DFT results

amorphous HfO2 with 6.7 OH per nm², reaction O-H* + Y(MeCp)3 → O-Y(MeCp)2* + MeCpH (Y(MeCp)3 = tris(methylcyclopentadienyl)yttrium), 1.19 nm² cell, gas at 10 Pa / transition-state theory on ωB97M-V//r2SCAN+rVV10 (remark: r2SCAN+rVV10 missed its lab check on sticking probabilities; a lower path may exist; one patch of a glass that a learned potential made) / log10 of the reverse rate constant in s⁻¹ (250 °C): 7.9 / log10 of the reaction probability per collision (250 °C): -0.1